DFT results

* Cu1 Mo1 Zr2, (110) film, ca. 7 Å thick, outermost copper exchanged for zinc: PBEsol density of states within about 0.2 eV of the Fermi level 0.987 states/eV per atom
* C2 N2 Ta1 Ti3 (space group R-3m): PBEsol (remark: without LO-TO splitting) highest zone-center phonon frequency 702 cm⁻¹
* NbRu2RhAl2 (space group P4mm), (110) surface, 8.6 Å film: HSE06 work function 4.59 eV
* Li2O (space group Fm-3m), (311) surface, 13.8 Å film: r²SCAN+D3(BJ)-ATM electron affinity 1.22 eV
* Pt2 Si2 Ti1 Zr1(11-20) surface (space group R3m), thickness t = 4.2 Å: PET-MAD-S 1.6 (machine-learned potential) surface energy 2.01 J/m²
* Sn1 Ti1 Zr1(100) surface (space group I4/mmm), thickness t = 7.9 Å: r2SCAN (remark: doubtful) work function 4.06 eV
* Ge1 In4 Pb3 Te4 (space group Pm): r²SCAN+D3(BJ) formation energy -0.19 eV per atom
* PtS (space group P42/mmc), Ge substituting for S, 1 in 16: WC (remark: doubtful: the moment doesn't fit the electron count, so bands are partly filled on this k-mesh) net spin moment of the cell 0.832 μB, largest spin moment on one atom 0.059 μB
* Ge1 Pt2 Sn1(100) surface (space group Pmmn), thickness t = 4.0 Å: LDA (remark: doubtful: it includes the strain energy of another functional's geometry) surface energy 1.08 J/m²
* AgGa2Se4 (space group I-4): TM density of states within about 0.4 eV of the Fermi level 0.643 states/eV per atom
* Sc5HfN4 (space group C2/m): r2SCAN density of states within about 0.2 eV of the Fermi level 0.406 states/eV per atom
* In1 Li1 Mg1 O3 (space group Imm2): HSE06 calculated band gap 4.24 eV